Relaxed structures from a DFT study of these cases:
- H2 adsorbed on a full inhibitor layer of pivalic acid (bound by tBuCOOH → C5H9O2* + ½ H2; 3.8 per nm²) on bare Ru(0001)
- the reaction C5H9O2* + H2 → tBuCOOH + H* at a full inhibitor layer of pivalic acid (bound by tBuCOOH → C5H9O2* + ½ H2; 3.8 per nm²) on bare Ru(0001)

They can include metastable forms and reference structures, such as a clean host or a free molecule. Learned potentials proposed many of the starting structures, and made any amorphous part.

A slab (C30H56O12Ru100), relaxed in r2SCAN+rVV10 with the first 50 atoms held:
198
Lattice="13.485 0 0 -6.7425 11.6784 0 0 0 27.5" pbc="T T F"
Ru 0 1.557 6
Ru 2.697 1.557 6
Ru 5.394 1.557 6
Ru 8.091 1.557 6
Ru 10.788 1.557 6
Ru -1.349 3.893 6
Ru 1.348 3.893 6
Ru 4.045 3.893 6
Ru 6.742 3.893 6
Ru 9.439 3.893 6
Ru -2.697 6.229 6
Ru 0 6.229 6
Ru 2.697 6.229 6
Ru 5.394 6.229 6
Ru 8.091 6.229 6
Ru -4.046 8.564 6
Ru -1.349 8.564 6
Ru 1.348 8.564 6
Ru 4.045 8.564 6
Ru 6.742 8.564 6
Ru -5.394 10.9 6
Ru -2.697 10.9 6
Ru 0 10.9 6
Ru 2.697 10.9 6
Ru 5.394 10.9 6
Ru 1.348 0.779 8.126
Ru 4.045 0.779 8.126
Ru 6.742 0.779 8.126
Ru 9.439 0.779 8.126
Ru 12.136 0.779 8.126
Ru 0 3.114 8.126
Ru 2.697 3.114 8.126
Ru 5.394 3.114 8.126
Ru 8.091 3.114 8.126
Ru 10.788 3.114 8.126
Ru -1.349 5.45 8.126
Ru 1.348 5.45 8.126
Ru 4.045 5.45 8.126
Ru 6.742 5.45 8.126
Ru 9.439 5.45 8.126
Ru -2.697 7.786 8.126
Ru 0 7.786 8.126
Ru 2.697 7.786 8.126
Ru 5.394 7.786 8.126
Ru 8.091 7.786 8.126
Ru -4.046 10.121 8.126
Ru -1.349 10.121 8.126
Ru 1.348 10.121 8.126
Ru 4.045 10.121 8.126
Ru 6.742 10.121 8.126
Ru 4.044 3.891 10.25
Ru 6.743 3.896 10.24
Ru -2.699 6.23 10.244
Ru 5.393 6.227 10.245
Ru 4.039 8.551 10.241
Ru 2.682 10.904 10.24
Ru 5.41 10.899 10.249
Ru 10.787 1.549 10.263
Ru -0.009 1.559 10.255
Ru 2.698 1.56 10.255
Ru 5.4 1.561 10.259
Ru 8.093 1.55 10.251
Ru -1.349 3.891 10.263
Ru 1.352 3.888 10.251
Ru 9.449 3.89 10.26
Ru -0.001 6.223 10.257
Ru 2.692 6.227 10.255
Ru 8.091 6.235 10.258
Ru -4.04 8.566 10.277
Ru -1.348 8.564 10.259
Ru 1.359 8.573 10.267
Ru 6.743 8.564 10.257
Ru -5.392 10.893 10.266
Ru -2.701 10.895 10.262
Ru 0.001 10.899 10.281
Ru 1.346 0.794 12.314
Ru 4.04 0.807 12.268
Ru 6.72 0.812 12.34
Ru 9.408 0.78 12.274
Ru 12.125 0.774 12.319
Ru 2.691 3.102 12.281
Ru 5.428 3.142 12.293
Ru 8.109 3.129 12.266
Ru 10.799 3.102 12.35
Ru 0.039 3.151 12.286
Ru -1.33 5.432 12.292
Ru 1.31 5.434 12.289
Ru 4.012 5.441 12.307
Ru 9.437 5.404 12.266
Ru 6.764 5.461 12.275
Ru 0.011 7.726 12.275
Ru 2.717 7.749 12.332
Ru -2.686 7.753 12.318
Ru 5.429 7.781 12.27
Ru -1.339 10.101 12.32
Ru 4.073 10.099 12.319
Ru 6.735 10.09 12.281
Ru -4.058 10.156 12.345
Ru 8.106 7.768 12.353
Ru 1.319 10.133 12.351
H 4.42 9.841 13.984
H 3.626 10.276 13.968
O 5.799 3.185 14.344
O 1.349 0.624 14.373
O 11.81 0.798 14.413
O 6.279 0.998 14.412
O 3.793 5.512 14.39
O -2.842 7.418 14.381
O 8.405 7.476 14.437
O 3.143 7.652 14.398
O -1.18 9.891 14.395
O 1.056 10.017 14.444
O 10.828 2.808 14.45
O -4.221 10.392 14.453
C 5.854 2.063 14.937
C -3.954 7.156 14.926
C 11.102 1.684 14.969
H 9.195 4.457 15.036
C 3.633 6.632 14.96
C -0.069 9.773 14.981
C -4.947 11.285 14.98
H 8.684 0.594 15.172
H -0.316 7.221 15.27
H 7.708 5.332 15.43
H 3.254 1.729 15.461
H 6.126 10.443 15.471
H 8.578 2.32 15.564
H 3.715 3.42 15.622
H 1.375 7.657 15.564
H 6.191 7.1 15.669
H 7.301 9.128 15.694
C 8.686 5.048 15.805
H -2.123 5.174 15.765
H 5.729 5.403 15.761
C 8.907 1.349 15.933
C 0.379 7.659 15.994
C 3.774 2.445 16.103
C 6.886 10.033 16.141
H 3.808 10.882 16.088
C 9.529 6.274 16.181
H 4.531 8.872 16.206
H -2.034 11.61 16.207
H -0.041 1.126 16.335
C 10.4 1.352 16.289
C 5.232 2.016 16.324
C 5.64 6.365 16.262
H -2.168 8.735 16.342
C 4.169 6.754 16.383
C -0.044 9.097 16.36
C -5.484 11.063 16.39
C -2.546 5.82 16.538
H 8.553 4.413 16.684
H -1.886 6.665 16.674
H 8.332 1.088 16.824
H -3.936 9.64 16.846
H 1.888 9.99 16.761
C 4.013 11.656 16.825
H 6.3 0.244 16.883
C 5.275 0.603 16.852
H 6.027 3.962 16.906
H 0.364 7.036 16.892
C 4.068 8.174 16.9
C 0.701 0.672 16.988
H 10.437 3.396 16.979
H 3.508 4.774 17.007
H 3.035 8.465 17.044
C -1.4 9.051 17.042
H 1.495 1.398 17.15
H 3.259 2.481 17.066
H 7.998 7.528 17.112
H 6.412 9.775 17.09
H 5.055 11.59 17.116
C 10.7 2.412 17.344
C 5.931 2.959 17.304
C 3.43 5.806 17.33
H 6.098 6.306 17.252
C 0.984 9.722 17.298
C -4.458 10.458 17.33
H 2.373 6.068 17.402
C 8.91 7 17.38
H -2.575 5.267 17.479
H -1.68 10.013 17.456
H 11.759 2.414 17.615
H 6.927 2.593 17.559
H -3.729 11.2 17.648
H 3.401 11.453 17.707
H -3.872 7.715 17.806
H 0.593 10.616 17.782
H 4.864 0.57 17.864
H 4.584 8.249 17.861
H -1.353 8.341 17.872
H 0.247 0.452 17.957
H 1.236 9.012 18.09
H 10.118 2.202 18.245
H 5.343 3.01 18.225
H 8.669 6.265 18.153
H -4.962 10.074 18.22
H 3.87 5.889 18.327

A slab (C30H56O12Ru100), relaxed in r2SCAN+rVV10 with the first 50 atoms held:
198
Lattice="13.485 0 0 -6.7425 11.6784 0 0 0 27.5" pbc="T T F"
Ru 0 1.557 6
Ru 2.697 1.557 6
Ru 5.394 1.557 6
Ru 8.091 1.557 6
Ru 10.788 1.557 6
Ru -1.349 3.893 6
Ru 1.348 3.893 6
Ru 4.045 3.893 6
Ru 6.742 3.893 6
Ru 9.439 3.893 6
Ru -2.697 6.229 6
Ru 0 6.229 6
Ru 2.697 6.229 6
Ru 5.394 6.229 6
Ru 8.091 6.229 6
Ru -4.046 8.564 6
Ru -1.349 8.564 6
Ru 1.348 8.564 6
Ru 4.045 8.564 6
Ru 6.742 8.564 6
Ru -5.394 10.9 6
Ru -2.697 10.9 6
Ru 0 10.9 6
Ru 2.697 10.9 6
Ru 5.394 10.9 6
Ru 1.348 0.779 8.126
Ru 4.045 0.779 8.126
Ru 6.742 0.779 8.126
Ru 9.439 0.779 8.126
Ru 12.136 0.779 8.126
Ru 0 3.114 8.126
Ru 2.697 3.114 8.126
Ru 5.394 3.114 8.126
Ru 8.091 3.114 8.126
Ru 10.788 3.114 8.126
Ru -1.349 5.45 8.126
Ru 1.348 5.45 8.126
Ru 4.045 5.45 8.126
Ru 6.742 5.45 8.126
Ru 9.439 5.45 8.126
Ru -2.697 7.786 8.126
Ru 0 7.786 8.126
Ru 2.697 7.786 8.126
Ru 5.394 7.786 8.126
Ru 8.091 7.786 8.126
Ru -4.046 10.121 8.126
Ru -1.349 10.121 8.126
Ru 1.348 10.121 8.126
Ru 4.045 10.121 8.126
Ru 6.742 10.121 8.126
Ru 8.088 1.55 10.246
Ru 1.362 3.896 10.241
Ru 6.741 3.897 10.242
Ru 5.39 6.226 10.237
Ru 2.691 10.896 10.247
Ru -0.007 1.553 10.254
Ru 2.691 1.565 10.252
Ru 5.401 1.56 10.258
Ru 10.796 1.56 10.26
Ru -1.358 3.895 10.255
Ru 4.045 3.892 10.252
Ru 9.444 3.888 10.259
Ru -2.697 6.23 10.254
Ru -0.003 6.217 10.254
Ru 2.692 6.234 10.262
Ru 8.085 6.237 10.259
Ru -4.045 8.566 10.278
Ru -1.35 8.568 10.258
Ru 1.351 8.576 10.268
Ru 4.036 8.563 10.252
Ru 6.745 8.562 10.264
Ru -5.393 10.895 10.26
Ru -2.7 10.893 10.259
Ru 0.003 10.9 10.282
Ru 5.398 10.895 10.26
Ru 1.348 0.77 12.308
Ru 4.035 0.808 12.263
Ru 6.717 0.812 12.34
Ru 9.416 0.768 12.263
Ru 12.108 0.755 12.311
Ru 2.717 3.094 12.277
Ru 5.42 3.141 12.297
Ru 8.102 3.132 12.267
Ru 10.779 3.098 12.346
Ru -1.352 5.448 12.292
Ru 4.012 5.449 12.307
Ru 9.429 5.401 12.264
Ru 1.326 5.466 12.28
Ru 6.758 5.459 12.276
Ru 0.006 7.722 12.272
Ru -2.69 7.755 12.315
Ru 2.721 7.774 12.335
Ru 5.416 7.807 12.275
Ru -1.341 10.101 12.321
Ru 4.065 10.107 12.279
Ru 6.707 10.084 12.283
Ru -4.059 10.151 12.343
Ru 0.043 3.157 12.362
Ru 8.104 7.763 12.354
Ru 1.333 10.128 12.361
H 0.215 2.742 14.033
H -0.129 3.566 14.041
O 1.329 0.58 14.368
O 11.727 0.722 14.387
O 6.245 0.984 14.406
O 10.746 2.736 14.443
O 5.761 3.17 14.356
O 3.709 5.528 14.387
O -2.84 7.386 14.377
O 8.407 7.43 14.434
O 3.201 7.709 14.394
O -1.183 9.874 14.39
O 1.056 9.991 14.447
O -4.226 10.36 14.452
C 5.817 2.044 14.94
C -3.951 7.109 14.919
C 11.021 1.608 14.953
H 9.163 4.404 15.043
C 3.619 6.657 14.958
C -0.071 9.743 14.976
C -4.961 11.244 14.978
H 8.584 0.56 15.2
H -0.309 7.183 15.234
H 6.133 10.324 15.442
H 3.221 1.656 15.486
H 7.692 5.296 15.457
H 1.377 7.627 15.546
H 8.525 2.282 15.621
H 3.66 3.355 15.621
H 6.176 7.078 15.632
H -2.138 5.102 15.725
H 5.703 5.382 15.713
H 7.342 9.055 15.71
C 8.674 5.004 15.816
C 8.842 1.298 15.965
C 0.378 7.617 15.969
H 3.711 10.807 15.977
C 3.734 2.387 16.115
C 6.896 9.954 16.134
C 9.536 6.223 16.171
C 5.63 6.339 16.225
H 4.522 8.86 16.249
H -2.031 11.567 16.208
H -0.128 1.026 16.302
C 10.343 1.263 16.277
C 5.2 1.982 16.329
H -2.179 8.684 16.312
C -0.054 9.049 16.346
C 4.163 6.739 16.38
C -5.507 11.018 16.382
C -2.54 5.75 16.509
H -1.866 6.585 16.641
H 8.551 4.376 16.702
C 3.947 11.541 16.748
H 1.88 9.912 16.769
H 6.298 0.224 16.885
C 5.267 0.568 16.854
H 8.291 1.037 16.87
H 5.935 3.947 16.919
H 3.469 4.752 16.943
H 0.361 6.985 16.86
C 4.082 8.144 16.938
H -3.92 9.646 16.868
C 0.634 0.616 16.96
H 10.429 3.289 17.018
C -1.415 8.996 17.019
H 4.996 11.447 17.004
H 1.401 1.376 17.105
H 3.226 2.428 17.081
H 8.014 7.47 17.123
H 3.054 8.432 17.122
H 6.415 9.701 17.08
H 6.104 6.267 17.207
C 10.69 2.291 17.35
C 5.886 2.936 17.307
C 3.427 5.772 17.308
C 0.966 9.663 17.296
C -4.472 10.453 17.339
H -2.565 5.188 17.445
H 2.38 6.059 17.42
C 8.941 6.959 17.376
H -1.696 9.955 17.438
H 6.9 2.603 17.534
H 11.755 2.273 17.592
H 3.359 11.31 17.639
H -3.769 11.221 17.656
H -3.841 7.691 17.773
H -1.371 8.281 17.845
H 0.581 10.566 17.768
H 0.189 0.396 17.934
H 4.857 0.526 17.866
H 4.624 8.189 17.886
H 1.194 8.954 18.095
H 5.318 2.953 18.24
H 8.73 6.233 18.166
H -4.973 10.061 18.228
H 10.13 2.066 18.261
H 3.894 5.804 18.296

A slab (C30H54O12Ru100), relaxed in r2SCAN+rVV10 with the first 50 atoms held:
196
Lattice="13.485 0 0 -6.7425 11.6784 0 0 0 27.5" pbc="T T F"
Ru 0 1.557 6
Ru 2.697 1.557 6
Ru 5.394 1.557 6
Ru 8.091 1.557 6
Ru 10.788 1.557 6
Ru -1.349 3.893 6
Ru 1.348 3.893 6
Ru 4.045 3.893 6
Ru 6.742 3.893 6
Ru 9.439 3.893 6
Ru -2.697 6.229 6
Ru 0 6.229 6
Ru 2.697 6.229 6
Ru 5.394 6.229 6
Ru 8.091 6.229 6
Ru -4.046 8.564 6
Ru -1.349 8.564 6
Ru 1.348 8.564 6
Ru 4.045 8.564 6
Ru 6.742 8.564 6
Ru -5.394 10.9 6
Ru -2.697 10.9 6
Ru 0 10.9 6
Ru 2.697 10.9 6
Ru 5.394 10.9 6
Ru 1.348 0.779 8.126
Ru 4.045 0.779 8.126
Ru 6.742 0.779 8.126
Ru 9.439 0.779 8.126
Ru 12.136 0.779 8.126
Ru 0 3.114 8.126
Ru 2.697 3.114 8.126
Ru 5.394 3.114 8.126
Ru 8.091 3.114 8.126
Ru 10.788 3.114 8.126
Ru -1.349 5.45 8.126
Ru 1.348 5.45 8.126
Ru 4.045 5.45 8.126
Ru 6.742 5.45 8.126
Ru 9.439 5.45 8.126
Ru -2.697 7.786 8.126
Ru 0 7.786 8.126
Ru 2.697 7.786 8.126
Ru 5.394 7.786 8.126
Ru 8.091 7.786 8.126
Ru -4.046 10.121 8.126
Ru -1.349 10.121 8.126
Ru 1.348 10.121 8.126
Ru 4.045 10.121 8.126
Ru 6.742 10.121 8.126
Ru 8.09 1.55 10.248
Ru 6.742 3.897 10.24
Ru -2.7 6.232 10.243
Ru 5.389 6.225 10.237
Ru 2.692 10.898 10.248
Ru -0.009 1.558 10.253
Ru 2.696 1.561 10.255
Ru 5.399 1.561 10.259
Ru 10.787 1.557 10.263
Ru -1.352 3.889 10.264
Ru 1.352 3.889 10.251
Ru 4.04 3.893 10.25
Ru 9.448 3.89 10.261
Ru -0.001 6.225 10.259
Ru 2.693 6.232 10.256
Ru 8.085 6.237 10.259
Ru -4.044 8.568 10.277
Ru -1.349 8.565 10.259
Ru 1.351 8.572 10.27
Ru 4.034 8.564 10.251
Ru 6.745 8.562 10.263
Ru -5.394 10.895 10.255
Ru -2.701 10.895 10.261
Ru 0.002 10.901 10.281
Ru 5.399 10.895 10.259
Ru 1.343 0.791 12.311
Ru 4.037 0.808 12.267
Ru 6.716 0.813 12.339
Ru 9.413 0.768 12.27
Ru 12.113 0.764 12.312
Ru 2.688 3.104 12.282
Ru 5.422 3.144 12.293
Ru 8.103 3.133 12.268
Ru 0.038 3.152 12.286
Ru -1.334 5.43 12.292
Ru 1.312 5.437 12.29
Ru 4.009 5.45 12.309
Ru 9.435 5.404 12.265
Ru 6.759 5.46 12.276
Ru 0.007 7.724 12.277
Ru -2.688 7.753 12.316
Ru 2.722 7.772 12.336
Ru 5.419 7.807 12.274
Ru -1.341 10.101 12.32
Ru 4.065 10.106 12.28
Ru 6.708 10.087 12.283
Ru -4.063 10.156 12.343
Ru 10.797 3.101 12.353
Ru 8.106 7.764 12.352
Ru 1.332 10.128 12.361
O 5.772 3.177 14.348
O 1.333 0.613 14.369
O 11.751 0.733 14.384
O 6.252 0.99 14.406
O 3.769 5.55 14.388
O -2.839 7.399 14.377
O 8.408 7.449 14.434
O 3.189 7.712 14.398
O -1.184 9.883 14.39
O 1.054 10.001 14.446
O -4.226 10.387 14.449
O 10.823 2.771 14.45
C 5.826 2.052 14.936
C -3.95 7.128 14.92
C 11.065 1.633 14.954
H 9.178 4.427 15.027
C 3.64 6.672 14.961
C -0.072 9.755 14.976
C -4.961 11.273 14.974
H 8.635 0.583 15.134
H -0.308 7.197 15.242
H 7.7 5.309 15.439
H 6.125 10.369 15.431
H 3.225 1.699 15.472
H 8.553 2.303 15.564
H 3.681 3.392 15.62
H 1.378 7.643 15.555
H -2.127 5.131 15.731
H 5.719 5.408 15.744
H 6.193 7.104 15.668
H 7.327 9.088 15.681
C 8.681 5.019 15.803
C 8.868 1.319 15.91
C 0.378 7.634 15.976
H 3.726 10.831 15.978
C 3.745 2.42 16.107
C 6.887 9.986 16.116
C 9.536 6.239 16.171
H -2.052 11.591 16.207
H -0.104 1.071 16.309
C 10.36 1.289 16.265
C 5.206 1.999 16.323
C 5.64 6.365 16.255
H -2.18 8.697 16.318
H 4.521 8.884 16.258
C -0.056 9.067 16.349
C 4.171 6.762 16.388
C -5.508 11.039 16.377
C -2.54 5.771 16.515
H 8.555 4.384 16.682
H -1.873 6.609 16.659
C 3.954 11.569 16.747
C 5.257 0.585 16.85
H 8.29 1.046 16.796
H 1.877 9.936 16.768
H 6.284 0.229 16.877
H 5.988 3.95 16.902
H 0.36 7.003 16.868
C 4.076 8.167 16.941
H -3.937 9.645 16.852
C 0.644 0.636 16.968
H 10.431 3.316 17.003
H 3.479 4.774 16.953
C -1.416 9.015 17.022
H 4.999 11.475 17.019
H 1.42 1.382 17.133
H 3.234 2.461 17.072
H 8.011 7.489 17.118
H 3.045 8.451 17.113
H 6.406 9.724 17.06
H 6.1 6.292 17.243
C 10.678 2.318 17.345
C 5.905 2.945 17.3
C 3.427 5.796 17.312
C 0.964 9.686 17.296
C -4.48 10.454 17.329
H -2.57 5.205 17.448
H 2.377 6.077 17.408
C 8.931 6.968 17.375
H -1.7 9.977 17.434
H 6.906 2.587 17.545
H 11.735 2.297 17.617
H 3.353 11.345 17.631
H -3.769 11.211 17.654
H -3.85 7.691 17.786
H 0.577 10.589 17.768
H 0.187 0.407 17.934
H 4.851 0.549 17.864
H 4.607 8.217 17.896
H -1.371 8.306 17.852
H 1.195 8.978 18.098
H 10.091 2.096 18.24
H 5.326 2.989 18.226
H 8.707 6.236 18.156
H -4.987 10.061 18.214
H 3.882 5.837 18.305

A slab (C25H46O10Ru100), relaxed in r2SCAN+rVV10 with the first 50 atoms held:
181
Lattice="13.485 0 0 -6.7425 11.6784 0 0 0 27.5" pbc="T T F"
Ru 0 1.557 6
Ru 2.697 1.557 6
Ru 5.394 1.557 6
Ru 8.091 1.557 6
Ru 10.788 1.557 6
Ru -1.349 3.893 6
Ru 1.348 3.893 6
Ru 4.045 3.893 6
Ru 6.742 3.893 6
Ru 9.439 3.893 6
Ru -2.697 6.229 6
Ru 0 6.229 6
Ru 2.697 6.229 6
Ru 5.394 6.229 6
Ru 8.091 6.229 6
Ru -4.046 8.564 6
Ru -1.349 8.564 6
Ru 1.348 8.564 6
Ru 4.045 8.564 6
Ru 6.742 8.564 6
Ru -5.394 10.9 6
Ru -2.697 10.9 6
Ru 0 10.9 6
Ru 2.697 10.9 6
Ru 5.394 10.9 6
Ru 1.348 0.779 8.126
Ru 4.045 0.779 8.126
Ru 6.742 0.779 8.126
Ru 9.439 0.779 8.126
Ru 12.136 0.779 8.126
Ru 0 3.114 8.126
Ru 2.697 3.114 8.126
Ru 5.394 3.114 8.126
Ru 8.091 3.114 8.126
Ru 10.788 3.114 8.126
Ru -1.349 5.45 8.126
Ru 1.348 5.45 8.126
Ru 4.045 5.45 8.126
Ru 6.742 5.45 8.126
Ru 9.439 5.45 8.126
Ru -2.697 7.786 8.126
Ru 0 7.786 8.126
Ru 2.697 7.786 8.126
Ru 5.394 7.786 8.126
Ru 8.091 7.786 8.126
Ru -4.046 10.121 8.126
Ru -1.349 10.121 8.126
Ru 1.348 10.121 8.126
Ru 4.045 10.121 8.126
Ru 6.742 10.121 8.126
Ru -0.011 1.56 10.243
Ru 2.696 1.559 10.246
Ru -1.349 3.891 10.248
Ru 1.351 3.891 10.244
Ru 4.046 3.89 10.247
Ru 6.743 3.899 10.241
Ru -2.698 6.233 10.248
Ru -0.002 6.225 10.245
Ru 5.392 6.225 10.239
Ru 4.037 8.564 10.247
Ru 8.09 1.549 10.25
Ru 10.784 1.548 10.257
Ru 5.403 1.558 10.263
Ru 9.444 3.884 10.251
Ru 2.691 6.232 10.259
Ru 8.084 6.238 10.257
Ru -4.045 8.568 10.282
Ru -1.35 8.566 10.259
Ru 1.354 8.574 10.269
Ru 6.746 8.564 10.265
Ru -5.395 10.894 10.259
Ru -2.704 10.893 10.262
Ru 0.005 10.903 10.282
Ru 2.692 10.895 10.252
Ru 5.393 10.895 10.259
Ru 1.339 0.785 12.305
Ru 4.033 0.805 12.264
Ru 6.739 0.813 12.337
Ru 9.473 0.79 12.298
Ru 12.113 0.778 12.293
Ru -0.018 3.121 12.318
Ru 2.699 3.098 12.298
Ru 5.412 3.13 12.3
Ru 8.136 3.123 12.275
Ru 10.798 3.098 12.295
Ru -1.36 5.417 12.29
Ru 1.311 5.439 12.312
Ru 9.444 5.383 12.262
Ru 4.025 5.45 12.303
Ru 6.759 5.453 12.281
Ru 0.014 7.722 12.273
Ru -2.69 7.753 12.316
Ru 2.728 7.769 12.333
Ru 5.417 7.813 12.275
Ru -1.343 10.107 12.319
Ru 4.074 10.138 12.296
Ru 6.694 10.11 12.287
Ru 8.101 7.758 12.352
Ru 1.335 10.126 12.352
Ru -4.071 10.157 12.356
H 1.341 3.872 13.391
O 1.405 0.688 14.368
O 6.494 1.035 14.422
O 5.592 3.084 14.363
O 3.878 5.556 14.375
O -2.851 7.355 14.367
O 8.394 7.357 14.433
O 3.212 7.693 14.389
O -1.187 9.906 14.385
O 1.054 9.984 14.428
O -4.308 10.377 14.466
H 9.167 4.342 14.856
C -3.956 7.027 14.896
C 5.915 2.017 14.964
C 3.694 6.666 14.952
C -0.072 9.739 14.957
C -4.967 11.324 14.985
H -0.402 7.205 15.094
H 1.313 7.561 15.395
H -2.068 5.106 15.538
H 7.694 5.109 15.467
H 6.059 10.583 15.523
C 8.721 4.855 15.72
H 6.231 6.726 15.804
C 0.32 7.569 15.834
H 7.153 9.221 15.844
H 3.392 1.963 15.943
H 5.534 5.125 16.047
C 9.557 6.082 16.104
H 4.094 3.547 16.216
H 4.838 8.78 16.153
C 6.804 10.185 16.221
H -1.957 11.572 16.197
H -0.098 1.21 16.309
H -2.183 8.613 16.284
C -0.056 8.992 16.297
C 5.505 1.914 16.43
C -2.517 5.589 16.411
C 5.551 6.142 16.433
C 4.152 6.756 16.404
C -5.514 11.166 16.401
C 4.107 2.517 16.559
H 8.726 4.151 16.553
H 6.465 0.019 16.708
H -1.867 6.397 16.726
H 0.291 6.884 16.683
H 1.857 9.93 16.722
C 5.477 0.455 16.824
C 4.231 8.206 16.846
C 0.688 0.807 16.949
H 2.94 5 16.9
H 3.249 8.66 16.881
H -4.032 9.68 16.905
H 1.472 1.559 17.034
C -1.412 8.928 16.983
H 6.564 3.71 17.083
H 8.006 7.251 17.097
H 7.508 2.216 17.211
H -2.568 4.853 17.217
H 6.32 10.037 17.188
C 6.511 2.651 17.318
C 3.193 5.975 17.312
C 8.96 6.78 17.331
C 0.996 9.542 17.262
H -1.7 9.881 17.413
C -4.494 10.557 17.351
H 5.939 6.142 17.454
H 2.268 6.53 17.465
H 3.777 2.474 17.601
H -3.713 11.273 17.604
H -3.847 7.545 17.712
H -1.353 8.207 17.803
H 4.679 8.262 17.842
H 5.173 0.363 17.87
H 0.273 0.631 17.944
H 1.326 8.753 17.941
H 0.586 10.344 17.877
H 8.798 6.045 18.124
H 3.663 5.826 18.287
H -4.993 10.256 18.277
H 6.205 2.545 18.362

A slab (C25H46O10Ru100), relaxed in r2SCAN+rVV10 with the first 50 atoms held:
181
Lattice="13.485 0 0 -6.7425 11.6784 0 0 0 27.5" pbc="T T F"
Ru 0 1.557 6
Ru 2.697 1.557 6
Ru 5.394 1.557 6
Ru 8.091 1.557 6
Ru 10.788 1.557 6
Ru -1.348 3.893 6
Ru 1.348 3.893 6
Ru 4.045 3.893 6
Ru 6.742 3.893 6
Ru 9.44 3.893 6
Ru -2.697 6.228 6
Ru 0 6.228 6
Ru 2.697 6.228 6
Ru 5.394 6.228 6
Ru 8.091 6.228 6
Ru -4.045 8.564 6
Ru -1.348 8.564 6
Ru 1.348 8.564 6
Ru 4.045 8.564 6
Ru 6.742 8.564 6
Ru -5.394 10.9 6
Ru -2.697 10.9 6
Ru 0 10.9 6
Ru 2.697 10.9 6
Ru 5.394 10.9 6
Ru 1.348 0.779 8.126
Ru 4.045 0.779 8.126
Ru 6.742 0.779 8.126
Ru 9.44 0.779 8.126
Ru 12.136 0.779 8.126
Ru 0 3.114 8.126
Ru 2.697 3.114 8.126
Ru 5.394 3.114 8.126
Ru 8.091 3.114 8.126
Ru 10.788 3.114 8.126
Ru -1.348 5.45 8.126
Ru 1.348 5.45 8.126
Ru 4.045 5.45 8.126
Ru 6.742 5.45 8.126
Ru 9.44 5.45 8.126
Ru -2.697 7.786 8.126
Ru 0 7.786 8.126
Ru 2.697 7.786 8.126
Ru 5.394 7.786 8.126
Ru 8.091 7.786 8.126
Ru -4.045 10.121 8.126
Ru -1.348 10.121 8.126
Ru 1.348 10.121 8.126
Ru 4.045 10.121 8.126
Ru 6.742 10.121 8.126
Ru 8.089 1.549 10.25
Ru -0.009 1.557 10.241
Ru 2.694 1.56 10.249
Ru 1.35 3.889 10.245
Ru 4.045 3.892 10.246
Ru 6.742 3.899 10.242
Ru -2.702 6.235 10.242
Ru 5.391 6.224 10.241
Ru 4.036 8.563 10.247
Ru 10.784 1.548 10.258
Ru 5.403 1.558 10.263
Ru -1.346 3.889 10.259
Ru 9.443 3.885 10.251
Ru 0 6.223 10.257
Ru 2.696 6.233 10.253
Ru 8.084 6.238 10.258
Ru -4.046 8.569 10.283
Ru -1.352 8.565 10.26
Ru 1.353 8.574 10.269
Ru 6.745 8.563 10.265
Ru -5.395 10.895 10.26
Ru -2.705 10.893 10.262
Ru 0.005 10.904 10.281
Ru 2.693 10.895 10.251
Ru 5.395 10.897 10.261
Ru 1.341 0.795 12.308
Ru 4.034 0.801 12.264
Ru 6.738 0.814 12.337
Ru 9.473 0.789 12.297
Ru 12.107 0.776 12.295
Ru -0.008 3.113 12.312
Ru 2.697 3.098 12.275
Ru 5.412 3.132 12.301
Ru 8.136 3.122 12.273
Ru 10.784 3.093 12.298
Ru -1.364 5.419 12.312
Ru 1.327 5.44 12.302
Ru 4.015 5.443 12.304
Ru 9.442 5.383 12.261
Ru 6.758 5.453 12.282
Ru 0.009 7.739 12.276
Ru -2.693 7.753 12.315
Ru 2.726 7.774 12.332
Ru 5.414 7.812 12.275
Ru -1.344 10.109 12.318
Ru 4.074 10.139 12.296
Ru 6.695 10.109 12.287
Ru 8.1 7.759 12.351
Ru 1.334 10.129 12.351
Ru -4.074 10.159 12.358
H -0.015 4.662 13.406
O 1.413 0.703 14.372
O 6.493 1.035 14.422
O 5.576 3.078 14.367
O 3.786 5.527 14.377
O -2.856 7.349 14.367
O 8.39 7.358 14.432
O 3.218 7.693 14.383
O -1.187 9.905 14.384
O 1.054 9.984 14.428
O -4.316 10.383 14.469
H 9.163 4.331 14.879
C 3.658 6.649 14.95
C -3.961 7.024 14.895
C 5.909 2.013 14.967
C -0.071 9.737 14.956
C -4.97 11.334 14.988
H -0.412 7.201 15.084
H 1.307 7.555 15.378
H -2.08 5.103 15.549
H 7.687 5.111 15.463
H 6.061 10.569 15.523
C 8.71 4.856 15.73
H 6.208 6.701 15.763
C 0.315 7.562 15.821
H 7.167 9.22 15.852
H 3.389 1.937 15.955
H 5.509 5.099 15.999
C 9.547 6.084 16.108
H 4.854 8.747 16.144
H 4.078 3.529 16.227
C 6.808 10.182 16.225
H -1.943 11.56 16.2
H -0.12 1.204 16.3
H -2.184 8.609 16.282
C -0.056 8.984 16.293
C 5.504 1.907 16.434
C -2.529 5.59 16.419
C 5.535 6.112 16.394
C 4.138 6.734 16.394
C -5.52 11.175 16.402
C 4.101 2.498 16.568
H 8.703 4.164 16.573
H 6.479 0.018 16.709
H -1.877 6.398 16.731
H 0.29 6.872 16.667
H 1.859 9.916 16.721
C 5.489 0.448 16.827
C 4.237 8.182 16.837
C 0.669 0.813 16.943
H 2.916 4.989 16.904
H 3.263 8.651 16.873
H -4.021 9.707 16.914
H 1.445 1.574 17.025
C -1.412 8.921 16.981
H 6.546 3.712 17.09
H 7.99 7.252 17.094
H 7.507 2.228 17.207
H -2.583 4.858 17.228
H 6.323 10.033 17.191
C 6.506 2.651 17.32
C 3.188 5.958 17.317
C 8.948 6.79 17.33
C 0.998 9.526 17.259
H 5.937 6.101 17.41
H -1.697 9.874 17.412
C -4.494 10.581 17.357
H 2.274 6.523 17.491
H 3.775 2.45 17.611
H -3.721 11.308 17.607
H -3.863 7.562 17.703
H -1.352 8.198 17.799
H 4.687 8.231 17.833
H 5.187 0.352 17.873
H 0.253 0.639 17.939
H 1.328 8.732 17.933
H 0.59 10.324 17.879
H 8.794 6.06 18.129
H 3.677 5.797 18.281
H -4.989 10.279 18.283
H 6.205 2.537 18.365
